Calculated properties

two-atom system of uncharged Zn and Mo in free space, lowest-energy electronic solution found, interaction potential in units of the bare nucleus–nucleus Coulomb energy; scalar-relativistic r²SCAN (remark: not checked against measurements); screening function at r = 2.2 Å: 5.78e-05; screening function at r = 2.4 Å: -2.26e-05; screening function at r = 2.6 Å: -5.79e-05
AlCl3 adsorbed on W(110), with half a layer of O in threefold hollows (2×1), coverage 0.88 per nm², reacted: split into AlCl2 (on O) and Cl (on W), 1 Al-Cl bond opened; rev-vdW-DF2 (remark: not checked against measurements; counts from the monomer, though the vapour can be largely dimers; other products may be lower); E_ads for reactive adsorption from the gas phase (negative if exothermic): -2.22 eV